Formula & Symmetry & Case & Method & Computed bandgap energy [eV] \\
\hline
(110) AuLaBa$_{2}$ surface & P4mm & 8.3-Å-thick slab & DFT (PBEsol) & 0.00 \\